diffusion Monte Carlo on cohesion (with LDA's fixed nodes) run on orthorhombic O4Sc2Sr in #63 finished: atomisation energy per atom calculated with diffusion QMC = 6.61 eV per atom